Simulation summary

| Compound | Space group | System | Method | Remark | Density of states within about 0.2 eV of the Fermi level [states/eV per atom] |
|---|---|---|---|---|---|
| ferrous sulfide | P4/nmm | freestanding sheet, 5L | PBE+D3(BJ) | doubtful | 0.533 |
| RuIr | R-3m | (11-20) surface, 9.5 Å film | PBEsol | - | 1.295 |